First-principles data

We ran optB88-vdW on In2Pd3Zn [P4/mmm] (on the lattice of Mg2Pd3Zn) and found that its DOS near EF (about ±0.2 eV) is 0.393 states/eV per atom. We ran rSCAN on BaNbRhAs2 [I-4m2, no. 119] and found that its DOS near EF (about ±0.2 eV) is 0.752 states/eV per atom.